DFT results

r²SCAN+SOC run on monoclinic RbAuGeS₃ [C2/m] finished: valence-band spin splitting Δ_v = 0.00 meV, valence-band spin-splitting coefficient α = 0.00 eV Å, conduction-band spin splitting = 0.00 meV, spin-splitting parameter α of the conduction band = 0.00 eV Å